AlCo2LaO5 [Cmcm] was studied in r²SCAN+U, where its net magnetic moment μ equals 0.00 μB/atom.
Within rev-vdW-DF2, Br2F9Nb3O2 [P-1] is found to have a net magnetic moment μ of 0.00 μB/atom.
Within r²SCAN+rVV10, CuF8Ta [P21212] is found to have a net magnetic moment μ of 0.00 μB/atom.
NNi9 [Cmmm] was studied in r2SCAN meta-GGA (remark: the magnetic order is undecided), where its net magnetic moment μ equals 0.60 μB/atom.
NdInVN3 [Pca21] was studied in r2SCAN meta-GGA (remark: 4f moments left out), where its net magnetic moment μ equals 0.00 μB/atom.
Ba2MoPdTe4 [P42/mcm] was studied in r2SCAN meta-GGA, where its net magnetic moment μ equals 0.25 μB/atom.
Within r2SCAN meta-GGA, Al4GeHfSb [P21/c] is found to have a net magnetic moment μ of 0.00 μB/atom.
PtSiSb2 [Pca21] was studied in r²SCAN+rVV10, where its net magnetic moment μ equals 0.00 μB/atom.
ThAgSbO [P4/nmm] was studied in r2SCAN meta-GGA, where its net magnetic moment μ equals 0.00 μB/atom.
AsIn2Se6V [P1] was studied in r²SCAN+rVV10 (remark: the magnetic order is undecided), where its net magnetic moment μ equals 0.11 μB/atom.
Al2MoTe4 [Cmcm] was studied in r²SCAN+rVV10, where its net magnetic moment μ equals 0.00 μB/atom.
La4LiO10ScTi [P21] was studied in r2SCAN meta-GGA, where its net magnetic moment μ equals 0.00 μB/atom.
CsAlTe2 [C2/c] was studied in r²SCAN+rVV10, where its net magnetic moment μ equals 0.00 μB/atom.
Within r²SCAN+U, Ba6IrNi3O18Sc2 [P3m1] is found to have a net magnetic moment μ of 0.00 μB/atom.
Hf3InN5 [P21/m] was studied in r2SCAN meta-GGA, where its net magnetic moment μ equals 0.00 μB/atom.
STl2 [P-3m1] was studied in r²SCAN+rVV10, where its net magnetic moment μ equals 0.00 μB/atom.
NiSi2Se5F [Cmmm] was studied in r²SCAN+rVV10, where its net magnetic moment μ equals 0.00 μB/atom.
Cr4LaN4 [I4/m] was studied in r2SCAN meta-GGA, where its net magnetic moment μ equals 0.00 μB/atom.
Ga2N3Si [Pnnm] was studied in r2SCAN meta-GGA, where its net magnetic moment μ equals 0.00 μB/atom.
Within LAK, ilmenite NaO3Sb is found to have a net magnetic moment μ of 0.00 μB/atom.
Within r²SCAN+rVV10, CsNa2SbSe4 [I-42m] is found to have a net magnetic moment μ of 0.00 μB/atom.
Within r2SCAN meta-GGA, Li2Nb3O3 [P2/m] is found to have a net magnetic moment μ of 0.00 μB/atom.
Within r2SCAN meta-GGA, Hf2Nb2O13Sn4 [P1] is found to have a net magnetic moment μ of 0.00 μB/atom.
YCoGe [Pnma] was studied in DFT (PBEsol), where its net magnetic moment μ equals 0.00 μB/atom.